Computed values

calcium gallium oxide (Ca4Ga6O13) (I-43m, No. 217), (211) face; r2SCAN (remark: may be polar); surface formation energy 1.45 J/m^2
manganese tin nitride (Mn2SnN3) (Cmc21, No. 36), (110) face; r2SCAN; surface formation energy 1.18 J/m^2
magnesium mercury sulfide (MgHg4S5) (I-4m2, No. 119), (118) face; r2SCAN+rVV10; surface formation energy 0.48 J/m^2
SrLa5Al8Th2O24 (P-4m2, No. 115), (112) face; r2SCAN; surface formation energy 1.56 J/m^2
As15Te2S16Br15 (P1), (102) surface; r2SCAN+rVV10 (remark: may be polar); surface formation energy 0.22 J/m^2
K2B4C5N3 (Amm2), (100) surface; r2SCAN+rVV10; surface formation energy 0.08 J/m^2
Li-Ca-Cu-Al compound LiCaCu2Al2 (Cmmm, No. 65), (010) face; PBEsol; surface formation energy 0.97 J/m^2
Mg5Bi2Te2 (P42/nmc), (203) surface; r2SCAN+rVV10; surface formation energy 0.57 J/m^2